First-principles data

Calculations on a thin film exposing the (010) face of ruthenium ditelluride (approximately 13 Å thick) with PBEsol yield an a of 4.016 Å, a b lattice parameter of 5.266 Å, an avg. NN distance rNN of 2.575 Å and a thickness excluding van der Waals radii of 11.34 Å.
Calculations on a Zn-on-Cd substitution in rock-salt cadmium sulphide [#225] (substituted fraction x = 1/16) with PBEsol yield an a of 5.393 Å, an average of the 6 shortest interatomic distances from the doping site of 2.625 Å and a lattice volume change on a per-atom basis of -0.669 %.
Calculations on O8Ti3Zr [#25] with PBEsol yield an a of 3.698 Å, a b lattice parameter of 6.306 Å and a unit-cell edge length c of 5.553 Å.
Calculations on Al6HfNb [#12] with PBE yield an a of 9.607 Å, a b lattice parameter of 3.892 Å and a unit-cell edge length c of 7.806 Å.
With PBE, we obtain for N substituting for C (site 3 of 5) in Hf7ZrC8 [C2/m] (12.5% N) an a of 10.38 Å, a b lattice parameter of 4.640 Å, a unit-cell edge length c of 9.287 Å, an average of the 6 shortest interatomic distances from the doping site of 2.327 Å and a lattice volume change on a per-atom basis of -0.813 %.
With PBE, we obtain for a P-on-As substitution (site 2 of 5) in As5Ga3In3Sb [#8] (substituted fraction x = 1/15) an a of 14.10 Å, a b lattice parameter of 4.248 Å, a unit-cell edge length c of 12.14 Å, an average of the 4 shortest interatomic distances from the doping site of 2.508 Å and a lattice volume change on a per-atom basis of -0.688 %.
With PBEsol, we obtain for WC-type niobium mononitride [#187] an a of 2.934 Å, a unit-cell edge length c of 2.855 Å, a D_calc of 8.341 g/cm³, an avg. NN distance rNN of 2.215 Å and a minimum atomic pair distance r_min of 2.215 Å. In the lab, it shows a = 2.95 Å (WC type, Nb-rich limit of homogeneity range). In the lab, NbN (hexagonal) shows a density of 8.43 g/cm³.
Calculations on a B-on-C substitution (site 2 of 2) in CGe2Si3 [#8] (substituted fraction x = 1/6) with r²SCAN yield an a of 13.71 Å, a b lattice parameter of 3.568 Å, a unit-cell edge length c of 8.695 Å, an average of the 4 shortest interatomic distances from the doping site of 2.057 Å and a lattice volume change on a per-atom basis of 0.696 %.